DFT results

Task: estimate the HSE06 on r2SCAN geometries result for an O atom (of a hydroxyl; neighbours In at 2.18 Å (which has 6 O), In at 2.19 Å (6 O), In at 2.27 Å (5 O); H at 0.984 Å; 0.98 Å from the defect) at interstitial H (charge +1; as a hydroxyl; nearest metals In at 2.3 Å, In at 2.5 Å, In at 2.6 Å, Ga at 2.6 Å and In at 3.2 Å) in amorphous In-Ga-Zn oxide (In:Ga:Zn = 5:1:3) (remark: such values missed their lab check; a learned potential made the glass).
Answer: ¹⁷O C_Q -4.89 MHz and η (EFG) 0.43

Task: estimate the RPBE on rescaled r2SCAN geometries result for an isolated [100] wire in vacuum, 0.48 nm in diameter, of RhAl (Pm-3m) (4 atoms per unit cell, composition Al<sub>2</sub>Rh<sub>2</sub>, T = 300 K, transport along the wire axis) (remark: not checked against measurements).
Answer: G<sub>ball</sub> (ΔE<sub>F</sub> = -0.2 eV) 2.00 G₀, G<sub>ball</sub> (ΔE<sub>F</sub> = -0.1 eV) 2.00 G₀, G<sub>ball</sub> (ΔE<sub>F</sub> = +0.1 eV) 2.35 G₀ and G<sub>ball</sub> (ΔE<sub>F</sub> = +0.2 eV) 2.22 G₀